First-principles data

| Formula | Symmetry | Case | Theory | Remark | Local p-channel spin population (PAW-sphere projection) [electrons] |
|---|---|---|---|---|---|
| α-Al2O3 | R-3c | interstitial H next to interstitial O, charge 0, spin 1/2, about C1 symmetry, nucleus: O with 1 H at 1.00 Å and 2 Al at 1.82 to 1.95 Å, part of the defect, 1.86 Å from the atom with the most spin | HSE | this charge is never the stable one | 0.315 |
| InGaZnO4 | P2/m | interstitial F next to interstitial F, Ga and Zn ordered in rows, charge -1, spin 1/2, about Cs symmetry, nucleus: O with 2 Ga at 1.91 Å and 1 Zn at 2.24 Å, part of the defect and with the most spin | HSE | this charge is never the stable one | 0.653 |
| β-silicon nitride | - | Ta interstitial (Ta<sub>i</sub>), charge +2, spin 3/2, about S6 symmetry, nucleus: N with 3 Si at 1.72 to 1.74 Å, 3.28 Å from the atom with the most spin, mean of 6 alike | HSE | - | 0.012 |
| alpha-quartz silica | - | silicon–oxygen divacancy (V<sub>Si</sub>–V<sub>O</sub>), charge +1, spin 1/2, about C1 symmetry, nucleus: O with 2 Si at 1.59 to 1.64 Å, 3.52 Å from the atom with the most spin | HSE | this charge is never the stable one | 0.031 |
| baddeleyite-type hafnium oxide | - | H–Al complex (H<sub>i</sub>–Al<sub>Hf</sub>), charge +1, spin 1/2, about C1 symmetry, nucleus: O with 1 Al at 1.99 Å and 3 Hf at 2.21 to 2.61 Å, 2.47 Å from the atom with the most spin | HSE | a lower, rearranged state exists | 0.100 |
| A-type lanthanum oxide | - | oxygen divacancy (V<sub>O</sub>–V<sub>O</sub>), charge +1, spin 1/2, on the O site with 6 La at a mean 2.73 Å and the O site with 4 La at a mean 2.39 Å, about Cs symmetry, nucleus: O with 6 La at 2.59 to 2.82 Å, 2.59 Å from the atom with the most spin | HSE | - | 0.005 |
| ordered Hf<sub>0.5</sub>Zr<sub>0.5</sub>O<sub>2</sub> | #7 | oxygen divacancy (V<sub>O</sub>–V<sub>O</sub>), polar orthorhombic phase, Hf and Zr in alternate (001) planes, charge +1, spin 1/2, on the O site with 1 Hf and 2 Zr at a mean 2.11 Å and the O site with 2 Hf and 2 Zr at a mean 2.19 Å, about C1 symmetry, nucleus: O with 2 Zr at 2.14 to 2.15 Å and 2 Hf at 2.15 to 2.29 Å, 2.14 Å from the atom with the most spin | HSE | - | 0.008 |
| monoclinic ZrO2 | P21/c | Ti on Zr's site, charge -2, spin 1, about C1 symmetry, nucleus: O with 2 Zr at 1.98 to 2.06 Å and 1 Ti at 2.15 Å, 2.15 Å from the atom with the most spin | HSE | - | -0.004 |
| sinoite (disilicon dinitride oxide) | - | H–B complex (H<sub>i</sub>–B<sub>Si</sub>), charge -1, spin 1/2, about C1 symmetry, nucleus: O with 1 B at 1.48 Å and 1 Si at 1.60 Å, 2.29 Å from the atom with the most spin | HSE | this charge is never the stable one | 0.031 |
| beta-gallium oxide | - | H–Mg complex (H<sub>i</sub>–Mg<sub>Ga</sub>), charge +1, spin 1/2, on the Ga site with 6 O at a mean 2.00 Å, about C1 symmetry, nucleus: O with 3 Ga at 1.84 to 1.97 Å, 3.04 Å from the atom with the most spin | HSE | - | 0.020 |
| hafnium silicate | #141 | Hf vacancy (V<sub>Hf</sub>), charge -1, spin 1/2, about C1 symmetry, nucleus: O with 1 Si at 1.69 Å and 1 Hf at 2.36 Å, with the most spin | HSE | this charge is never the stable one | 0.696 |